{"formula": "Rh2PdSb", "sg": "P4/mmm", "xc": "r2SCAN meta-GGA", "interband contribution to ε_2 at 3 eV": 17, "interband contribution to ε_2 at 5 eV": 7.6}
{"formula": "Al4IrLaPd2", "sg": "R-3m, rhombohedral", "xc": "r2SCAN meta-GGA", "resistivity–mean free path product along the worst axis [×10⁻¹⁶ Ω m²]": 26.2}